| crystal | symmetry | case | functional | result |
|---|---|---|---|---|
| rhombohedral antimony | - | +1% biaxial strain in the (0001) plane | PBE+D3 | energy relative to the unstrained cell 1.925 meV/atom; mean in-plane stress, positive in tension 0.980 GPa |
| NiPdRh₄S₈ | F-43m, cubic | +1.2% biaxial strain in the (001) plane | PET-OMat-S (machine-learned potential) | energy relative to the unstrained cell 1.711 meV/atom; mean in-plane stress, positive in tension 1.480 GPa |
| tetragonal calcium titanate | I4/mcm, tetragonal | +2% biaxial strain in the (001) plane, other dimensions held | rigid-ion Morse (force field) | energy relative to the unstrained cell 10.28 meV/atom; mean in-plane stress, positive in tension 6.929 GPa |
| FeMnNi | Fmm2, orthorhombic | +2% uniaxial strain along [100] | MEAM (force field) | energy relative to the unstrained cell 1.283 meV/atom; uniaxial stress, positive in tension 1.812 GPa |
| Hg4SeTe3 | P-43m | -3.6% uniaxial strain along [111], other dimensions held | SevenNet-0+D3(BJ) (machine-learned potential) | energy relative to the unstrained cell -4.598 meV/atom; uniaxial stress, positive in tension -0.949 GPa |
| YGaAl₂O₆ | R32, rhombohedral | +3% biaxial strain in the (0001) plane | DFT (PBE) | energy relative to the unstrained cell 21.51 meV/atom; mean in-plane stress, positive in tension 10.69 GPa |
| Co₂PtNiSi₄ | Pm, monoclinic | +2.25% shear strain between [100] and [010] | MACE-MPA-0 (machine-learned potential) | energy relative to the unstrained cell 2.176 meV/atom; shear stress 2.440 GPa |
| Ba₂Pd₇Hg₃O₁₄ | C2/m, monoclinic | -1.2% uniaxial strain along [001] | PET-OMAD-S (machine-learned potential) | energy relative to the unstrained cell 0.837 meV/atom; uniaxial stress, positive in tension -1.598 GPa |